Q: What does HSE06 on r2SCAN+rVV10 geometries give for Ba-substituted perovskite SrTiO<sub>3</sub> (3 Ba on Sr sites per 4 formula units) (lowest arrangement found, (111) film at -2% biaxial strain, space group Pm) (remark: not checked against measurements; for one orientation of the dopants)?
A: The calculated band gap is 3.57 eV.

Q: What does DFT (r2SCAN) give for an O atom (neighbours Ga at 1.86 Å (which has 3 O), Ga at 1.96 Å (4 O), In at 2.17 Å (6 O), Zn at 2.34 Å (5 O); 3.02 Å from the defect) at an O vacancy (charge +1; the missing O was bonded to 1 In, 2 Ga and 1 Zn; nearest metals Ga at 1.8 Å, Zn at 2.3 Å, Ga at 2.4 Å, In at 2.5 Å and Ga at 3.6 Å) in non-crystalline In–Ga–Zn oxide with [In]:[Ga]:[Zn] = 1:2:1 (remark: a learned potential made the glass; this form is never the stable one in HSE06)?
A: The net s spin on the atom (in its PAW sphere) is 0.005 electrons and the net p spin on the atom (in its PAW sphere) is 0.055 electrons.

Task: estimate the r2SCAN ΔSCF on r2SCAN+rVV10 geometries result for a C atom (bonded to O and Ru) of intact adsorbed tricarbonyl(2,3-dimethylbutadiene)ruthenium on Mo(110), with half a layer of O in threefold hollows (2×1) (coverage 0.89 per nm²) (remark: not checked against measurements; at best metastable, as a reacted form is lower).
Answer: core-level C 1s binding-energy shift (relative to C bonded to O and Ru in gaseous Ru(dmbd)(CO)3, after adding the adsorbate-free surface's work function) -1.37 eV, initial-state part of the C 1s shift (relative to C bonded to O and Ru in gaseous Ru(dmbd)(CO)3, after adding the adsorbate-free surface's work function) 0.94 eV and final-state (screening) part of the C 1s shift (relative to C bonded to O and Ru in gaseous Ru(dmbd)(CO)3, after adding the adsorbate-free surface's work function) -2.31 eV

Q: What does a collision-limit estimate on ωB97M(2)//PBE0-D3(BJ) give for the gas-phase reaction LaCp2Me → LaCp2 + Me (remark: not checked against measurements)?
A: The log10 of an upper bound on the high-pressure rate constant in s⁻¹ (200 °C) is -12.5, the log10 of an upper bound on the high-pressure rate constant in s⁻¹ (300 °C) is -7.4 and the log10 of an upper bound on the high-pressure rate constant in s⁻¹ (400 °C) is -3.9.

Task: estimate the hybrid DFT (HSE06) result for D1a MoNi<sub>4</sub> (r2SCAN structure).
Answer: mean Fermi velocity 3.74 ×10⁵ m/s

Q: What does DFT (r2SCAN) give for diffusion of interstitial F in Al<sub>2</sub>Au (Fm-3m) (at the highest saddle for diffusion in three dimensions, F next to 3 Al) (remark: rough, from a coarse k-mesh)?
A: The relaxation volume is 6.3 Å³.

Q: What does DFT (r2SCAN) give for an O atom (bonded to 3 In and 1 Zn; 2.50 Å from the defect) at an O vacancy holding two H (charge 0; as two H on metals; the missing O was bonded to 1 In and 3 Zn; nearest metals Zn at 1.9 Å, Zn at 1.9 Å, In at 2.1 Å, Zn at 2.2 Å and In at 3.6 Å) in amorphous In-Ga-Zn oxide (In:Ga:Zn = 5:1:6) (remark: such values missed their lab check; a learned potential made the glass)?
A: The quadrupole coupling C_Q of ¹⁷O is -2.58 MHz and the field-gradient asymmetry η is 0.75.

Q: What does r2SCAN+rVV10 give for a shorted capacitor of polar (Pca21) ZrO2 (001) between Rh(111) electrodes (8 cation planes thick, fcc Rh strained to fit the film, abrupt single-domain model, polarization counted from cubic fluorite) (remark: the same calculation in HSE06 missed its lab check)?
A: The electron barrier (interface that the polarization points away from) is 2.04 eV, the electron barrier (interface that the polarization points toward) is 2.41 eV, the hole barrier (interface that the polarization points away from) is 2.37 eV and the hole barrier (interface that the polarization points toward) is 2.00 eV.

Task: estimate the r2SCAN+rVV10 with PBEsol's Born charges and ε∞ result for Zr-substituted perovskite SrTiO<sub>3</sub> (1 Zr on Ti sites per 4 formula units) ((001) film at 0% biaxial strain, space group P1, pseudocubic axes a ≤ b, single domain at 0 K and fixed strain) (remark: this method missed its lab check; for one orientation of the dopants; the cell is polar, so this may be a frozen ferroelectric's response; omits the quantum motion that keeps real SrTiO3 non-polar).
Answer: permittivity between fields of ±1 MV/cm (normal to the film) 51.4, polarization induced by 1 MV/cm (normal to the film, in the stiffer sense) 4.02 μC/cm² and energy density stored at 1 MV/cm (normal to the film, in the stiffer sense) 1.97 J/cm³

Q: What does HSE06 on r2SCAN geometries give for a Zn atom (with a share of the trapped electrons; neighbours O at 1.90 and 1.94 Å; nearest metal Ga at 2.57 Å; 1.44 Å from the defect) at an O vacancy (charge 0; the missing O was bonded to 1 In, 1 Ga and 1 Zn; nearest metals Zn at 1.4 Å, Ga at 1.7 Å, In at 1.9 Å, Zn at 2.8 Å and Zn at 3.4 Å) in low-density non-crystalline InGaZnO<sub>4</sub> (mass density 5.53 g/cm³) (remark: such values missed their lab check; a learned potential made the glass)?
A: The quadrupole coupling C_Q of ⁶⁷Zn is 46.8 MHz and the field-gradient asymmetry η is 0.15.

Task: estimate the DD-PBE0 on HSE06 geometries result for a complex of a missing Si atom and P replacing Si in 4H-CSi (4H polytype, charge 0, spin 3/2, on the hexagonal site of Si and the quasi-cubic site of Si, about Cs symmetry, nucleus: C with 3 Si at 1.84 Å, 3.38 Å from the atom with the most spin, mean of 2 alike).
Answer: isotropic ¹³C hyperfine coupling a 40.0 MHz, axial ¹³C hyperfine coupling b (A∥ = a + 2b) 18.4 MHz and net spin on the atom (in its Voronoi cell) 0.632 electrons

Task: estimate the transition-state theory on rev-vdW-DF2//r2SCAN+rVV10 result for acetylacetone (enol) adsorbed on amorphous MoO<sub>3</sub> with 4.1 OH/nm² (model of the native oxide on Mo) (1.46 nm² cell, gas at 10 Pa) (remark: not checked against measurements; a structure isn't fully relaxed; one patch of a glass that a learned potential made).
Answer: log10 of the equilibrium fractional coverage by the intact molecule, ignoring reactions (250 °C) -7.1

Q: What does hybrid DFT (HSE06) give for an O vacancy in the near-interface region of SiO<sub>2</sub> on strained Si<sub>0.75</sub>Ge<sub>0.25</sub>(110) (matched to Si) (3.4 Å into the amorphous SiO2 from interface 2, at a site bonded to 2 Si, Fermi level at the VBM of Si0.75Ge0.25, against O2 molecules) (remark: one site in one model; probably a metastable form; not checked against measurements)?
A: The formation energy (charge +1) is 6.54 eV.

Q: What does RPBE give for IrSn<sub>2</sub> (Fm-3m)?
A: The lattice constant a is 6.478 Å.
In the lab, it shows a = 6.34 Å (cF12).

Task: estimate the DFT (PBEsol) result for polar orthorhombic (Pca21) HfO2 with Ca on 3.12% of the cation sites and compensating vacancies on 1.56% of the O sites ((111) film at +2% biaxial strain, one quasi-random Hf31CaO63 cell) (remark: not checked against measurements).
Answer: lattice constant a 5.278 Å, lattice constant b 5.064 Å and lattice constant c 5.091 Å

Task: estimate the ωB97M-V//ωB97X-D3(BJ) result for gaseous MoCp2Br (name: bromobis(cyclopentadienyl)molybdenum).
Answer: Mo 4d share of the extra electron's orbital in the relaxed anion 80 %, C 2p share of the extra electron's orbital in the relaxed anion 14 % and root-mean-square radius of the extra electron's orbital in the relaxed anion 1.6 Å

Q: What does DFT (r2SCAN) give for W self-diffusion along the Σ7 (321)[-111] symmetric tilt grain boundary in bcc W (remark: this method missed its lab check)?
A: The migration barrier of the W vacancy (along [-111]) is 1.67 eV, the migration barrier of the W vacancy (along [1-45]) is 1.84 eV, the migration barrier of the W self-interstitial (along [-111]) is 0.72 eV and the migration barrier of the W self-interstitial (along [1-45]) is 3.75 eV.

Q: What does hybrid DFT (HSE06) give for C replacing Al in AlN (neutral, 1 unpaired electron, C relaxed off the site)?
A: The distance from C to N (the nearest N among the neighbors of C and of its starting site) is 1.48 Å, the stretching force constant between C and N (the nearest N among the neighbors of C and of its starting site) is 13.0 eV/Å², the distance from C to N (the 2nd to 3rd nearest N among the neighbors of C and of its starting site) is 1.49 Å, the stretching force constant between C and N (the 2nd to 3rd nearest N among the neighbors of C and of its starting site) is 12.2 eV/Å², the distance from C to N (the 4th nearest N among the neighbors of C and of its starting site) is 2.75 Å and the stretching force constant between C and N (the 4th nearest N among the neighbors of C and of its starting site) is 0.3 eV/Å².

Task: estimate the ωB97M-V//ωB97X-D3(BJ) result for gaseous Rh(OMe) (name: methoxorhodium) (remark: not checked against measurements; spin-contaminated).
Answer: vertical electron affinity 0.80 eV

Task: estimate the DFT (r2SCAN) result for an O vacancy with added 2 F near the interface of amorphous HfO2 on amorphous InGa3Zn2O8 (0.1 Å into the amorphous HfO2 from interface 2) (remark: one site in one model; not checked against measurements).
Answer: binding energy (positive if bound) relative to 2 free F atoms (charge 0 before and after) 10.45 eV

Task: estimate the ωB97M-V//ωB97X-D3(BJ) result for the gas-phase ion-pair formation e⁻ + InMe3(OMe2) → InMe3⁻ + Me2O⁺ + e⁻ (remark: not checked against measurements).
Answer: thermochemical threshold energy at 0 K 10.06 eV

Task: estimate the HISS result for N<sub>2</sub> as a molecular interstitial in an amorphous oxide with cation composition In:Ga = 1:5 (at a site beside a void where it rests at charge 0 as an N2 molecule, with N bonded to no metal, and N bonded to no metal, Fermi level at the conduction band minimum, against N2 gas) (remark: a learned potential made the glass; not checked against measurements; without dispersion; one site in one model).
Answer: formation energy (charge 0) 0.73 eV

Q: What does PBEsol (partly with r2SCAN force constants) + T-matrix and Boltzmann transport give for Zr on B's site in cubic BAs (F-43m) (charge +1, Zr relaxed off the site, no free-carrier scattering, 1e20 defects/cm³) (remark: the same calculation in r2SCAN missed its lab check on dopants that give free carriers; from a small supercell, whose images affect the defect strongly)?
A: The lattice thermal conductivity at 300 K (free paths limited by boundaries to 20 nm) is 14.9 W/(m K), the lattice thermal conductivity at 300 K (free paths limited by boundaries to 100 nm) is 30.8 W/(m K) and the lattice thermal conductivity at 300 K (free paths limited by boundaries to 1000 nm) is 49.6 W/(m K).

Task: estimate the PBE0-D3(BJ)/SMD//B3LYP-D4 result for Ge-Ge bond cleavage by F⁻ in the germanium cluster model Ge(GeH<sub>3</sub>)<sub>2</sub>F-GeH<sub>3</sub> in water (3 further explicit waters, etchant at 1 mol/L, associative path) (remark: this method missed its lab check).
Answer: Gibbs energy of the reactant complex relative to the separated reactants (25 °C) 34.1 kJ/mol, Gibbs energy of the first intermediate relative to the separated reactants (adduct, 25 °C) 20.1 kJ/mol, Gibbs energy of the second intermediate relative to the separated reactants (with the bond broken and a new group on the center, 25 °C) 125.0 kJ/mol, Gibbs energy of the third transition state relative to the separated reactants (H transfer, 25 °C) 135.9 kJ/mol and Gibbs energy of the product complex relative to the separated reactants (25 °C) 44.2 kJ/mol